1. zinc-blende cadmium(II) telluride in F-43m, Cl-on-Te substitution (Cl_{Te}), in the q = +1 charge state: DFT-r2SCAN (remark: such values missed their lab check, which had only other elements) initial-state Cd 3d core-level shift (CLS) in binding energy vs. pristine bulk, mean over 3 atoms 2.9 Å from the defect centre 0.47 eV, Cd 3d E_B(defective) − E_B(pristine) in the initial-state picture for an atom 3.0 Å from the defect centre 0.47 eV, initial-state Te 3d core-level shift (CLS) in binding energy vs. pristine bulk, mean over 11 atoms 4.6 Å from the defect centre 0.30 eV